Computed values

Y2O3(111) (bixbyite, Ia-3, fluorinated surface, 3.1 F/nm²), reaction Y* + 3 F* + Sn(acac)2(g) → Y vacancy + YF2(acac)(g) + SnF(acac)(g) at a top Y atom (originally bonded to 3 O and 3 F), 1.94 nm² supercell
functional: HSE06-D3(BJ)//r2SCAN+rVV10
remark: r2SCAN+rVV10 missed its lab check on which materials etch
overall reaction energy per atom removed: 7.46 eV

Mo(110) surface with a 1/2 ML (2×1) oxygen overlayer in threefold sites, Si atom (bonded to 2 H, and to 3 Mo of the surface) of intact adsorbed Si2H6, θ = 0.89 nm⁻²
functional: PBEsol ΔSCF on r2SCAN+rVV10 geometries
remark: not checked against measurements; partly dissociated, with a bond stretched by over 18%
core-level Si 2p3/2 binding-energy shift (relative to Si bonded to 3 H and Si in gaseous Si2H6, after adding the adsorbate-free surface's work function): -1.97 eV